Computed values

We ran transition-state theory on rev-vdW-DF2//r²SCAN+rVV10 on the reaction O-H* + Ru(acac)3 → O-Ru(acac)2* + Hacac (Ru(acac)3 = tris(acetylacetonato)ruthenium) at a full inhibitor layer of acetic acid (bound by AcOH + OH* → C2H3O2* + H2O; 0.7 per nm²) on methyl-terminated amorphous SiO2 with residual OH (2.8 Si-CH3 and 1.4 OH per nm²), a model of SiOCH (1.45 nm² cell, gas at 10 Pa) (remark: not checked against measurements; crowded by its periodic images; one patch of a glass that a learned potential made; the slab may have a lower form; with estimated vibrations) and found that its lg(r_net / s⁻¹) per site, competing pathways excluded, T = 150 °C is -22.4, its lg(r_net / s⁻¹) per site, competing pathways excluded, T = 250 °C is -19.1 and its lg(r_net / s⁻¹) per site, competing pathways excluded, T = 350 °C is -16.8.
When the reaction O-H* + Hf(NMe2)4 → O-Hf(NMe2)3* + HNMe2 (Hf(NMe2)4 = tetrakis(dimethylamido)hafnium) at a full inhibitor layer of butanethiol (bound by BuSH + OH* → C4H9S* + H2O; 3.3 per nm²), less one molecule per cell, on amorphous HfO2 with 6.7 OH per nm² (1.19 nm² cell, gas at 10 Pa) is calculated with transition-state theory on rev-vdW-DF2//r²SCAN+rVV10 (remark: not checked against measurements; an unconfirmed saddle; one patch of a glass that a learned potential made; the separated products may be too high; with estimated vibrations), the lg(r_net / s⁻¹) per site, competing pathways excluded, T = 150 °C is 3.1, the lg(r_net / s⁻¹) per site, competing pathways excluded, T = 250 °C is 1.4 and the lg(r_net / s⁻¹) per site, competing pathways excluded, T = 350 °C is 0.2.
When the reaction Si-H* + HfCl4 → Si-Cl* + HfHCl3 on H-passivated Si(100)-2×1 with each dimer atom bonded to one H (1.18 nm² cell, gas at 10 Pa) is calculated with transition-state theory on HSE06-D3(BJ)//r²SCAN+rVV10 (remark: r2SCAN+rVV10 missed its lab check on sticking probabilities), the lg(r_net / s⁻¹) per site, competing pathways excluded, T = 150 °C is -7.8, the lg(r_net / s⁻¹) per site, competing pathways excluded, T = 250 °C is -5.7, the lg(r_net / s⁻¹) per site, competing pathways excluded, T = 350 °C is -4.6 and the lg(r_net / s⁻¹) per site, competing pathways excluded, T = 450 °C is -4.0.
We ran transition-state theory on ωB97M-V//r²SCAN+rVV10 on the reaction N-H* + Ru(tmm)(CO)3 → N-Ru(CO)3(tmm·H)* (Ru(tmm)(CO)3 = tricarbonyl(trimethylenemethane)ruthenium) at a full inhibitor layer of butyltrihydroxysilane (bound by Si(nBu)(OH)3 + NH2* → SiC4H11O3* + NH3; 3.4 per nm²) on amorphous Si3N4 with 4.3 NH2 and 4.3 NH per nm² (1.16 nm² cell, gas at 10 Pa) (remark: not checked against measurements; from a constrained structure, not a true saddle; its edge-sharing tetrahedra may be unusually reactive; one patch of a glass that a learned potential made; the final products' energy is unknown; the slab has a lower form; with estimated vibrations) and found that its lg(r_net / s⁻¹) per site, competing pathways excluded, T = 150 °C is -47.5, its lg(r_net / s⁻¹) per site, competing pathways excluded, T = 250 °C is -38.5 and its lg(r_net / s⁻¹) per site, competing pathways excluded, T = 350 °C is -32.4.
When the reaction MoCl5 → MoCl4* + Cl* at a full inhibitor layer of butanoic acid (bound by nPrCOOH + OH* → C4H7O2* + H2O; 4.5 per nm²), less one molecule per cell, on a-Al2O3 with a surface OH coverage of 7.2 per nm² (1.11 nm² cell, gas at 10 Pa) is calculated with transition-state theory on rev-vdW-DF2//r²SCAN+rVV10 (remark: not checked against measurements; no saddle was found; one patch of a glass that a learned potential made; the product can fall back, so it assumes a further step that takes 1 s; the products lie above the transition state; the reference layer relaxed to a lower form; the slab has a lower form; with estimated vibrations), the lg(r_net / s⁻¹) per site, competing pathways excluded, T = 250 °C is -14.3, the lg(r_net / s⁻¹) per site, competing pathways excluded, T = 400 °C is -14.2 and the lg(r_net / s⁻¹) per site, competing pathways excluded, T = 550 °C is -14.1.
We ran transition-state theory on rev-vdW-DF2//r²SCAN+rVV10 on the reaction [C2H3O2]* + Hf(OtBu)4 → OtBu* + [C2H3O2]Hf(OtBu)3* (Hf(OtBu)4 = tetrakis(tert-butoxo)hafnium) at a full inhibitor layer of acetic acid (bound by AcOH → C2H3O2* + ½ H2; 7.6 per nm²) on clean (0001) facet of Ru (1.57 nm² cell, gas at 10 Pa) (remark: not checked against measurements; a surface atom is drawn up, over an unknown barrier; from a constrained structure, not a true saddle; its electronic state is in doubt; the final products' energy is unknown; with estimated vibrations) and found that its lg(r_net / s⁻¹) per site, competing pathways excluded, T = 150 °C is -83.1, its lg(r_net / s⁻¹) per site, competing pathways excluded, T = 250 °C is -68.2 and its lg(r_net / s⁻¹) per site, competing pathways excluded, T = 350 °C is -58.1.
When the reaction Hf(NMe2)4 → Hf(NMe2)3* + NMe2* (Hf(NMe2)4 = tetrakis(dimethylamido)hafnium) at a full inhibitor layer of pyridine (bound by pyridine → C5H4N* + H*; 3.8 per nm²), less one molecule per cell, on clean TiSi2(001) with the C54 structure (1.57 nm² cell, gas at 10 Pa) is calculated with transition-state theory on rev-vdW-DF2//r²SCAN+rVV10 (remark: not checked against measurements; an unconfirmed saddle; the inhibitors move aside, over an unknown barrier; the product can fall back, so it assumes a further step that takes 1 s; the slab has a lower form; with estimated vibrations), the lg(r_net / s⁻¹) per site, competing pathways excluded, T = 150 °C is -33.0, the lg(r_net / s⁻¹) per site, competing pathways excluded, T = 250 °C is -28.3 and the lg(r_net / s⁻¹) per site, competing pathways excluded, T = 350 °C is -26.5.
We ran transition-state theory on r²SCAN+rVV10 on the reaction O-[C4H12NSi]* + Ti(NMe2)4 → O-Ti(NMe2)3* + [C4H12NSi]NMe2* (Ti(NMe2)4 = tetrakis(dimethylamido)titanium) at a full inhibitor layer of bis(dimethylamino)dimethylsilane (bound by SiMe2(NMe2)2 + H* → SiC4H12N* + C2H7N; 2.0 per nm²) on amorphous TiO2 with 4.1 OH per nm² (1.46 nm² cell, gas at 10 Pa) (remark: not checked against measurements; from a constrained structure, not a true saddle; one patch of a glass that a learned potential made; the product can fall back, so it assumes a further step that takes 1 s; the true top may be higher; with estimated vibrations) and found that its lg(r_net / s⁻¹) per site, competing pathways excluded, T = 150 °C is -16.2, its lg(r_net / s⁻¹) per site, competing pathways excluded, T = 250 °C is -16.8 and its lg(r_net / s⁻¹) per site, competing pathways excluded, T = 350 °C is -17.2.
We ran transition-state theory on r²SCAN+rVV10 on the reaction Mo(NMe2)4 → C8H23MoN4* + H* (by C-H scission, on the surface's metal atoms; Mo(NMe2)4 = tetrakis(dimethylamido)molybdenum) on bare TiN(100) (1.16 nm² cell, gas at 10 Pa) (remark: this method missed its lab check on sticking probabilities; assumes that the H is carried off; crowded by its periodic images; other bonds change too; the path was followed in a higher electronic state) and found that its lg(r_net / s⁻¹) per site, competing pathways excluded, T = 150 °C is 4.2, its lg(r_net / s⁻¹) per site, competing pathways excluded, T = 250 °C is 4.1, its lg(r_net / s⁻¹) per site, competing pathways excluded, T = 350 °C is 4.1 and its lg(r_net / s⁻¹) per site, competing pathways excluded, T = 450 °C is 4.1.
We ran transition-state theory on r²SCAN+rVV10 on the reaction MoO2Br2 → MoO2Br* + Br* at a full inhibitor layer of bis(dimethylamino)dimethylsilane (bound by SiMe2(NMe2)2 → SiC6H17N2* + ½ H2; 2.0 per nm²) on clean (110) facet of Mo (1.54 nm² cell, gas at 10 Pa) (remark: not checked against measurements; from a constrained structure, not a true saddle; the adsorbed precursor is ionized, so this holds only at about one per cell; the inhibitors move aside, over an unknown barrier; the rate leaves out the wait in a deeper state, so may be far too fast; the top may be a constrained point on the way into the layer; with estimated vibrations) and found that its lg(r_net / s⁻¹) per site, competing pathways excluded, T = 250 °C is 4.1, its lg(r_net / s⁻¹) per site, competing pathways excluded, T = 400 °C is 4.1 and its lg(r_net / s⁻¹) per site, competing pathways excluded, T = 550 °C is 4.0.
We ran transition-state theory on r²SCAN+rVV10 on the reaction pyrrole → C4H4N* + H* (by C-H scission) on clean (110) facet of W (1.13 nm² cell, gas at 10 Pa) (remark: this method missed its lab check on sticking probabilities; assumes that the H is carried off) and found that its lg(r_net / s⁻¹) per site, competing pathways excluded, T = 150 °C is 4.4, its lg(r_net / s⁻¹) per site, competing pathways excluded, T = 250 °C is 4.4, its lg(r_net / s⁻¹) per site, competing pathways excluded, T = 350 °C is 4.4 and its lg(r_net / s⁻¹) per site, competing pathways excluded, T = 450 °C is 4.4.